DFT results

YTl2GaI6 in R3 by r2SCAN → a-axis lattice constant 8.477 Å, lattice constant c 21.37 Å
Hf4InSn in #124, zirconium atom occupying a hafnium lattice site (Zr_{Hf}), 1-in-16 replacement by r2SCAN → a-axis lattice constant 6.931 Å, lattice constant c 5.554 Å, average distance from the impurity site to the 5 nearest atoms 2.968 Å, change in average atomic volume 0.250 %
CrAlF6 in P-31c by r2SCAN → a-axis lattice constant 4.728 Å, lattice constant c 8.716 Å
Hf8C2N3 in C2/m by r2SCAN → a-axis lattice constant 10.56 Å, cell length b 6.465 Å, lattice constant c 5.547 Å
RbScGeBr6 in #149, indium atom occupying a scandium lattice site (In_{Sc}), 1-in-6 replacement by r2SCAN → a-axis lattice constant 7.088 Å, lattice constant c 7.605 Å, average distance from the impurity site to the 6 nearest atoms 2.698 Å, change in average atomic volume 0.298 %
Nb3Ir in Pm-3n, W substituting for Ir, 1 in 8 by r2SCAN → a-axis lattice constant 5.157 Å, average distance from the impurity site to the 12 nearest atoms 2.883 Å, change in average atomic volume 0.400 %
Ir3Si in #140, molybdenum atom occupying an iridium lattice site (Mo_{Ir}) (12-fold site), 1-in-24 replacement by r2SCAN → a-axis lattice constant 5.267 Å, lattice constant c 7.953 Å, average distance from the impurity site to the 12 nearest atoms 2.735 Å, change in average atomic volume 0.563 %
chalcopyrite AgInTe2, selenium atom occupying a tellurium lattice site (Se_{Te}), 1-in-16 replacement by r2SCAN → a-axis lattice constant 6.532 Å, lattice constant c 12.66 Å, average distance from the impurity site to the 4 nearest atoms 2.669 Å, change in average atomic volume -1.184 %
Pb2SnS2Se in #1 by HSE06 → a-axis lattice constant 6.003 Å, cell length b 7.377 Å, lattice constant c 8.638 Å
MgPt2Ga in #139 by r2SCAN → a-axis lattice constant 4.061 Å, lattice constant c 7.243 Å
MnFeRh4Al2 in #123, cobalt atom occupying a manganese lattice site (Co_{Mn}), 1-in-4 replacement by r2SCAN → a-axis lattice constant 4.227 Å, lattice constant c 5.979 Å, average distance from the impurity site to the 8 nearest atoms 2.592 Å, change in average atomic volume -0.563 %
AgGa2S3I in #8, phosphorus atom occupying a sulfur lattice site (P_{S}) (next to 2 Ag and 2 Ga), 1-in-15 replacement by HSE06 → a-axis lattice constant 12.98 Å, cell length b 3.737 Å, lattice constant c 7.344 Å, average distance from the impurity site to the 4 nearest atoms 2.390 Å, change in average atomic volume 0.149 %
VW2GeSi5 in #42 by r2SCAN → a-axis lattice constant 4.534 Å, cell length b 13.61 Å, lattice constant c 7.841 Å, theoretical density 8.671 g/cm3, mean nearest-neighbor separation 2.581 Å, smallest interatomic separation 2.569 Å
Hf5ZrN4O6 in #8 by r2SCAN → a-axis lattice constant 10.54 Å, cell length b 4.033 Å, lattice constant c 10.55 Å
Ir in #139, substitutional rhenium (Re_{Ir}), 1-in-36 replacement by r2SCAN → a-axis lattice constant 2.720 Å, lattice constant c 3.842 Å, average distance from the impurity site to the 12 nearest atoms 2.700 Å, change in average atomic volume 0.046 %
AlFe19Si12 in #38 by r2SCAN → a-axis lattice constant 9.301 Å, cell length b 11.71 Å, lattice constant c 6.681 Å
In3Ga2Al3As8 in Cm, Sn substituting for Ga (site 1 of 2), 1 in 6 by r2SCAN → a-axis lattice constant 7.196 Å, cell length b 4.154 Å, lattice constant c 27.14 Å, average distance from the impurity site to the 4 nearest atoms 2.676 Å, change in average atomic volume 1.573 %
LaCuGa6 in #123 by r2SCAN → a-axis lattice constant 4.420 Å, lattice constant c 7.615 Å, theoretical density 6.930 g/cm3, mean nearest-neighbor separation 2.622 Å, average distance between La and its 16 nearest neighbours 3.356 Å
ZnN6 in #1, phosphorus atom occupying a nitrogen lattice site (P_{N}) (site 5 of 8), 1-in-24 replacement by HSE06 → a-axis lattice constant 5.945 Å, cell length b 6.281 Å, lattice constant c 7.588 Å, mean dopant–nearest-neighbour distance 1.600 Å, change in average atomic volume 6.058 %
Y2Cu4GaAl3 in #115, germanium atom occupying a gallium lattice site (Ge_{Ga}), 1-in-4 replacement by r2SCAN → a-axis lattice constant 4.093 Å, lattice constant c 10.14 Å, average distance from the impurity site to the 4 nearest atoms 2.454 Å, change in average atomic volume -0.127 %
Ba7Al4Ge9 in #42 by r2SCAN → a-axis lattice constant 10.40 Å, cell length b 25.77 Å, lattice constant c 8.699 Å
ZrTaCo4 in #216, yttrium atom occupying a zirconium lattice site (Y_{Zr}), 1-in-4 replacement by r2SCAN → a-axis lattice constant 6.874 Å, average distance from the impurity site to the 16 nearest atoms 2.921 Å, change in average atomic volume 1.290 %
CdZnSi2As4 in #82 by r2SCAN → a-axis lattice constant 5.753 Å, lattice constant c 10.97 Å, theoretical density 4.880 g/cm3, mean nearest-neighbor separation 2.409 Å, average distance between Si and its 4 nearest neighbours 2.368 Å
SnGe6Si in #82, aluminum atom occupying a germanium lattice site (Al_{Ge}) (site 2 of 3), 1-in-24 replacement by r2SCAN → a-axis lattice constant 5.747 Å, lattice constant c 11.56 Å, average distance from the impurity site to the 4 nearest atoms 2.507 Å, change in average atomic volume 0.359 %